First-principles data

With r2SCAN+rVV10, we obtain for O3 adsorbed on α-cristobalite SiO2(101) with 4.9 single silanols per nm² (coverage 0.61 per nm², intact) (remark: this method missed its lab check) a ΔE_ads (negative means binding) of -0.34 eV. Calculations on BH₂Br on Mo(321) with r2SCAN+rVV10//rev-vdW-DF2 (remark: the same calculation in rev-vdW-DF2 missed its lab check; some starts fell apart, so it may be short-lived) yield a binding energy to the surface (negative if bound) of -3.22 eV and a formation energy relative to BH₃(g), HBr(g) and H₂(g) of -4.06 eV. With r2SCAN+rVV10 in VASP, we obtain for NH₂ adsorbed on clean Si(100)-(2×2), primitive cell, buckled dimers (coverage 0.85 per nm², intact) (remark: this method missed its lab check) a ΔE_ads (negative means binding) of -3.74 eV. With rev-vdW-DF2//r2SCAN+rVV10, we obtain for WF6 adsorbed on Ge(100)-(2×1), with one H on each dimer atom (coverage 0.78 per nm², intact) (remark: not checked against measurements; the gap nearly closes, so it's sensitive to the cell and method) a ΔE_ads (negative means binding) of -0.30 eV. With optB88-vdW//rev-vdW-DF2, we obtain for Al(CH₃CH(CH₂)CH₃)3 on the Al termination of Al₃Ta(110) (remark: the same calculation in rev-vdW-DF2 missed its lab check; some starts fell apart, so it may be short-lived) a binding energy to the surface (negative if bound) of -1.28 eV and a reaction energy of formation from solid aluminum, gaseous CH₄ and gaseous H₂ of 6.30 eV. With vdW-DF2, we obtain for Mn2(CO)10 adsorbed on bare Cu(111) (coverage 0.67 per nm², intact) (remark: the same calculation in r2SCAN+rVV10 missed its lab check; at best metastable, as a reacted form is lower in r2SCAN+rVV10) a ΔE_ads (negative means binding) of -0.43 eV. With HSE06-D3//r2SCAN+rVV10, we obtain for SiMe3(NHSiMe3) adsorbed on amorphous Al2O3 with 7.2 F per nm² (coverage 0.45 per nm², intact) (remark: not checked against measurements; one small patch, and a learned potential made the glass; the surface is metastable, as it has a lower form; a bond of the surface opens) a ΔE_ads (negative means binding) of -1.86 eV. Calculations on ZnEt2 adsorbed on hydroxylated wurtzite ZnO(10-10), with 3.0 terminal OH, 3.0 bridging OH and 3.0 H2O per nm² (coverage 0.75 per nm², intact) with rev-vdW-DF2//r2SCAN+rVV10 (remark: not checked against measurements) yield a ΔE_ads (negative means binding) of -0.59 eV. With RPBE-D3//r2SCAN+rVV10, we obtain for CF₄ on an unsupported h-BN monolayer (coverage 0.74 per nm², intact) (remark: not checked against measurements) a ΔE_ads (negative means binding) of -0.11 eV. With r2SCAN+rVV10, we obtain for SiMe3(NMe2) adsorbed on β-Si3N4(0001) with 6.0 F and 6.0 NH per nm² (coverage 0.67 per nm², intact) (remark: not checked against measurements) a ΔE_ads (negative means binding) of -0.52 eV. Calculations on SiF4 adsorbed on Si-terminated C54-TiSi2(111) with RPBE//rev-vdW-DF2 (remark: the same calculation in rev-vdW-DF2 missed its lab check) yield a binding energy to the surface (negative if bound) of 0.08 eV and a formation energy relative to HF(g), SiH₄(g) and H₂(g) of -4.55 eV. Calculations on H₂ on the fully Si–OH terminated 4H-SiC(0001) surface (coverage 1.02 per nm², intact) with HSE06-D3//r2SCAN+rVV10 (remark: not checked against measurements; an idealized termination) yield a ΔE_ads (negative means binding) of -0.06 eV. Calculations on SiH3(NiPr2) adsorbed on hydroxylated monoclinic HfO2(-111), with 2.3 terminal OH, 2.3 bridging OH and 2.3 H2O per nm² (coverage 0.76 per nm², intact) with rev-vdW-DF2//r2SCAN+rVV10 (remark: not checked against measurements) yield a ΔE_ads (negative means binding) of -0.64 eV. With rev-vdW-DF2, we obtain for BH₃ on clean TiN(100) (coverage 0.86 per nm², intact) (remark: the same calculation in r2SCAN+rVV10 missed its lab check; counts from the monomer, though the vapour can be largely dimers) a ΔE_ads (negative means binding) of -2.36 eV. Calculations on Mo(NtBu)2(NMe2)2 adsorbed on bare RuO2(110) (coverage 0.85 per nm², intact) with rev-vdW-DF2 (remark: the same calculation in r2SCAN+rVV10 missed its lab check; partly dissociated, with a bond stretched by over 18%; at best metastable, as a reacted form is lower in r2SCAN+rVV10) yield a ΔE_ads (negative means binding) of -2.84 eV. Calculations on SiCl4 adsorbed on Si-terminated PtSi(011) (axes b < a < c) precovered with 15.8 Si per nm² (1.58 nm² cell) with optB88-vdW//rev-vdW-DF2 (remark: the same calculation in rev-vdW-DF2 missed its lab check on clean surfaces; the search may have missed a lower arrangement of the layer) yield a binding energy to the surface (negative if bound) of -0.56 eV and a weakening of adsorption relative to the clean surface (positive if weaker) of -0.05 eV.